Calculated properties

At the GLLB-SC level, Ge4SSeTe2 [#6] shows a hole effective mass (harmonic mean over directions) of 0.444 m0. At the LDA level, Cs2Hg2Sb2SeS5 [Cm] shows a hole effective mass (harmonic mean over directions) of 0.607 m0. According to TPSS, AlCdInO4 [#160] has a hole effective mass (harmonic mean over directions) of 2.815 m0. According to PBE+D3(BJ), an atomically thin sheet of BiSb5Se3Te6 [#8] (layer count 1) has a hole effective mass (harmonic mean over directions) of 0.228 m0. At the LDA level, Mg4SnGeSi2N8 [P1] shows a hole effective mass (harmonic mean over directions) of 1.880 m0. According to PBEsol, InAlO3 [R3c] has a hole effective mass (harmonic mean over directions) of 2.705 m0, a polycrystalline shear modulus in the Voigt-Reuss-Hill approximation of 101.7 GPa, an aggregate Young's modulus Y (VRH) of 257.6 GPa, a stiffness matrix element C11 of 376.3 GPa and a stiffness matrix element C12 of 157.1 GPa. According to PBE+D3(BJ), H16AsP3F4 [Cm] (remark: doubtful) has a hole effective mass (harmonic mean over directions) of 4.323 m0. At the PBE level, ordered Mg0.5Zn0.5Se [#156] shows a hole effective mass (harmonic mean over directions) of 0.337 m0. According to r2SCAN+D3(BJ), ordered InSe0.5S0.5 [#164] has a hole effective mass (harmonic mean over directions) of 0.263 m0. According to PBEsol, Bi2CsF8Rb [#10] (remark: doubtful) has a hole effective mass (harmonic mean over directions) of 2.024 m0. At the r2SCAN+D3(BJ) level, Hg3S2Se3TeZn3 [#157] shows a hole effective mass (harmonic mean over directions) of 0.150 m0, a polycrystalline shear modulus in the Voigt-Reuss-Hill approximation of 20.01 GPa, an aggregate Young's modulus Y (VRH) of 53.89 GPa, a maximum zone-centre vibrational frequency of the computational cell of 279.7 1/cm, an E_mix (ref. HgZnSeTe and HgZnSeS, both P3m1) of -7.426 meV per atom and a polycrystalline Poisson's ratio ν (Hill average) of 0.347. At the r2SCAN level, AlAsGaSb [#8] shows a hole effective mass (harmonic mean over directions) of 0.132 m0. According to GLLB-SC, an atomically thin sheet of tin(II) oxide (SnO) [#31] (3 monolayers) (remark: doubtful) has a hole effective mass (harmonic mean over directions) of 3.146 m0. At the PBE+D3(BJ) level, ordered Hf0.6Zr0.4S2 [#12] shows a hole effective mass (harmonic mean over directions) of 0.639 m0. At the PBE level, K4HfZrF12 [C2] (remark: doubtful) shows a hole effective mass (harmonic mean over directions) of 8.176 m0. According to GFN1-xTB (tight binding), Ag3Br4Cu [#215] has a hole effective mass (harmonic mean over directions) of 2.564 m0, a polycrystalline shear modulus in the Voigt-Reuss-Hill approximation of 6.50 GPa, an aggregate Young's modulus Y (VRH) of 18.52 GPa, a maximum zone-centre vibrational frequency of the computational cell of 175.1 1/cm, an E_mix (ref. AgBr and CuBr, both F-43m) of -13.45 meV per atom and a polycrystalline Poisson's ratio ν (Hill average) of 0.424.